Calculated properties

Compound  Theory  Remark  Result
cubic iron(110) on top of orthorhombic CsS(011)  r2SCAN+rVV10  -  shortest distance across 2.22 Å; interface dipole 1.76 eV
aluminum(111)/rutile-structured magnesium fluoride (100) stack  r2SCAN+rVV10  this method failed a lab check: a work of adhesion's change between two substrates  work of separation 0.230 J/m²; work of adhesion (at most twice the metal's surface energy) 0.230 J/m²; contact angle 141 degrees